We ran r2SCAN-D4//ωB97X-D3(BJ) on gaseous Mo(CH3)2Cl2 (remark: the singlet is spin-contaminated, so the true gap may be twice this) and found that its ES − ET is 47.3 kJ/mol.